Calculated properties

With r²SCAN + transition-state theory with a kT/h prefactor, we obtain for an O dangling bond (backed by one Si) near the interface of SiO2 on the polar faces of 4H-SiC (3.3 Å into the amorphous SiO2 from interface 1, the Si face, (0001), of 4H-SiC against SiO2, total charge 0, reaction: O-H + H′2 → O-H′ + HH′) (remark: one path at one site in one model; the same calculation in HSE06 missed its lab check) a base-10 logarithm of the zero-point-corrected forward rate in s⁻¹ at 125 °C of -27.0, a base-10 logarithm of the zero-point-corrected forward rate in s⁻¹ at 400 °C of -10.5, a base-10 logarithm of the reverse rate constant (s⁻¹) including zero-point energy at 125 °C of -27.6 and a base-10 logarithm of the reverse rate constant (s⁻¹) including zero-point energy at 400 °C of -10.8.
Calculations on a Si dangling bond back-bonded to three O atoms near the SiO2/Si(110) interface (4.3 Å into the amorphous SiO2 from interface 2, total charge 0, reaction: Si• + HF → Si-F + H) with HSE06 + transition-state theory with a kT/h prefactor (remark: one path at one site in one model; the released atom ends up bonded, not free; may include a change elsewhere in the stack; the reactants have a lower arrangement; not checked against measurements) yield a base-10 logarithm of the zero-point-corrected forward rate in s⁻¹ at 125 °C of 8.6 and a base-10 logarithm of the zero-point-corrected forward rate in s⁻¹ at 400 °C of 10.6.